First-principles data

Formula	Space group	Method	Result
orthorhombic Sr2Ge	Pnma	r2SCAN shifted to the HSE06 gap	refractive index for 589 nm light polarised parallel to the a-axis 3.93; refractive index for 589 nm light polarised parallel to the b-axis 3.91; refractive index along the c axis at 589 nm 4.65
CH6N2O3	Pbcn, #60	r2SCAN+rVV10 shifted to the HSE06 gap	refractive index for 589 nm light polarised parallel to the a-axis 1.56; refractive index for 589 nm light polarised parallel to the b-axis 1.59; refractive index along the c axis at 589 nm 1.53
UOF4	R3m	r2SCAN shifted to the HSE06 gap+SOC	real part of the refractive index at 589 nm with the electric field perpendicular to c 1.66; refractive index along the c axis at 589 nm 1.71
Ag2AuAlF6	C2/m, #12	r2SCAN shifted to the HSE06 gap	n(589 nm) for E ⊥ bc 1.77; refractive index for 589 nm light polarised parallel to the b-axis 1.85; refractive index along the c axis at 589 nm 2.12
BaBi2Te4	Cmcm, #63	r2SCAN+rVV10 shifted to the HSE06 gap	refractive index for 589 nm light polarised parallel to the a-axis 5.83; refractive index for 589 nm light polarised parallel to the b-axis 5.46; refractive index along the c axis at 589 nm 5.44
calcium formate	P4_32_12, #96	r2SCAN+rVV10 shifted to the HSE06 gap	real part of the refractive index at 589 nm with the electric field perpendicular to c 1.61; refractive index along the c axis at 589 nm 1.55
KAg(SO4)2	P-1	r2SCAN shifted to the HSE06 gap	principal index of refraction at λ = 589 nm with vibration direction 50° from c 1.64; 589 nm refractive index along an indicatrix axis inclined at 35° to a 3.15; n (λ = 589 nm, E at 43° to b) 3.92
B2CS	I-42d, #122	r2SCAN shifted to the HSE06 gap	real part of the refractive index at 589 nm with the electric field perpendicular to c 2.79; refractive index along the c axis at 589 nm 2.66
BaAu2GeSe2S2	C2, #5	r2SCAN+rVV10 shifted to the HSE06 gap	refractive index at 589 nm nearly parallel to a* 2.76; refractive index for 589 nm light polarised parallel to the b-axis 2.95; principal index of refraction at λ = 589 nm with vibration direction 5° from c 3.00
SrGe4O9	P321	r2SCAN shifted to the HSE06 gap	real part of the refractive index at 589 nm with the electric field perpendicular to c 1.77; refractive index along the c axis at 589 nm 1.78
Na3Ni3IO8	R-3m, #166	r2SCAN+U shifted to the HSE06 gap	real part of the refractive index at 589 nm with the electric field perpendicular to c 1.91; refractive index along the c axis at 589 nm 1.79
FrBiS2	R-3m	r2SCAN+rVV10 shifted to the HSE06 gap	real part of the refractive index at 589 nm with the electric field perpendicular to c 3.15; refractive index along the c axis at 589 nm 2.86
KNpGeBr6	P-31c, #163	r2SCAN+rVV10 shifted to the HSE06 gap	real part of the refractive index at 589 nm with the electric field perpendicular to c 1.91; refractive index along the c axis at 589 nm 1.89
LiIn3As2Se2	P-4m2, #115	r2SCAN+rVV10 shifted to the HSE06 gap	real part of the refractive index at 589 nm with the electric field perpendicular to c 3.20; refractive index along the c axis at 589 nm 3.14
C10H4Cl4N2O2	C2/c, #15	r2SCAN+rVV10 shifted to the HSE06 gap	refractive index for 589 nm light polarised parallel to the b-axis 1.77; principal index of refraction at λ = 589 nm with vibration direction 7° from c 1.93; refractive index at 589 nm nearly parallel to a* 2.08
Ra2Ca2Bi2O	I4/mmm, #139	r2SCAN+rVV10 shifted to the HSE06 gap	real part of the refractive index at 589 nm with the electric field perpendicular to c 3.32; refractive index along the c axis at 589 nm 3.59
Mn2Br3Cl	C2/m	r2SCAN+U+rVV10 shifted to the HSE06 gap	n(589 nm) for E ⊥ bc 1.92; refractive index along the c axis at 589 nm 1.97; refractive index for 589 nm light polarised parallel to the b-axis 1.97
C8H20Br2N2	P21/c	r2SCAN+rVV10 shifted to the HSE06 gap	refractive index for 589 nm light polarised parallel to the b-axis 1.71; 589 nm refractive index along an indicatrix axis inclined at 5° to a 1.72; index of refraction at 589 nm almost perpendicular to the ab-plane 1.72
Pb4(CO3)Cl6·H2O	P2_1/m, #11	r2SCAN shifted to the HSE06 gap+SOC	principal index of refraction at λ = 589 nm with vibration direction 38° from c 2.19; refractive index for 589 nm light polarised parallel to the b-axis 2.24; 589 nm refractive index along an indicatrix axis inclined at 40° to a 2.27
SrCo3O(PO4)3	P2_1/m, #11	r2SCAN+U shifted to the HSE06 gap	principal index of refraction at λ = 589 nm with vibration direction 34° from c 2.07; 589 nm refractive index along an indicatrix axis inclined at 48° to a 2.16; n (λ = 589 nm, E at 21° to b) 2.25
Na2Be2F7	C2/m, #12	r2SCAN shifted to the HSE06 gap	refractive index for 589 nm light polarised parallel to the b-axis 1.30; principal index of refraction at λ = 589 nm with vibration direction 41° from c 1.33; 589 nm refractive index along an indicatrix axis inclined at 32° to a 1.63
C20H14O4	P-1, #2	r2SCAN+rVV10 shifted to the HSE06 gap	589 nm refractive index along an indicatrix axis inclined at 44° to a 1.63; n (λ = 589 nm, E at 53° to b) 2.11; principal index of refraction at λ = 589 nm with vibration direction 32° from c 2.27
TlCuIrBr6	C2, #5	r2SCAN+rVV10 shifted to the HSE06 gap	589 nm refractive index along an indicatrix axis inclined at 22° to a 1.87; refractive index for 589 nm light polarised parallel to the b-axis 1.96; principal index of refraction at λ = 589 nm with vibration direction 20° from c 2.12
Ag2MnGeS4	Pna2_1, #33	r2SCAN shifted to the HSE06 gap	refractive index for 589 nm light polarised parallel to the a-axis 2.61; refractive index for 589 nm light polarised parallel to the b-axis 2.62; refractive index along the c axis at 589 nm 2.65